r2SCAN with HSE06 band edges predicts that H on N's site in wurtzite AlN (P63mc) (in the growth that favours it most) has a formation energy with Fermi level at valence band top (charge +2) of -2.80 eV, a formation energy with Fermi level at valence band top (charge +1) of 0.63 eV, a formation energy with Fermi level at valence band top (charge 0) of 3.73 eV, a formation energy with Fermi level at valence band top (charge -1) of 8.61 eV, a formation energy with Fermi level at valence band top (charge -2) of 13.99 eV and a formation energy with Fermi level at valence band top (charge -3) of 19.88 eV.
r2SCAN meta-GGA predicts that the (100) surface of SnP2N4 (Cmm2) (ending in half a plane of Sn4N4 over 4 P) has a surface energy of 1.32 J/m².
HSE06 hybrid DFT predicts that P on Si's site next to a vacancy of Si in zinc-blende SiGe (F-43m) (an ordered alloy) (remark: P_Si–v_Si can rearrange into a lower defect; P_Si(+1) can rearrange into a lower defect) has a binding energy (positive if they attract) (between neutral defects) of 1.17 eV.
r2SCAN meta-GGA gives a randomly substituted solid solution of InxY1−xN (x = 0.75) (P63mc, #186) a volume of 16.2 Å³ per atom.